Calculated properties

DFT (PBEsol) gives VWP2 in P-3m1 a direction-averaged ρλ of 12.63 10⁻¹⁶ Ω m², a resistivity–mean free path product in the basal plane of 15.71 10⁻¹⁶ Ω m², a ρλ along the c-axis of 9.069 10⁻¹⁶ Ω m², a Hill-averaged Poisson ratio of 0.213, a polycrystalline longitudinal sound velocity of 6.906 km s⁻¹ and a transverse elastic wave velocity in the polycrystal of 4.168 km s⁻¹.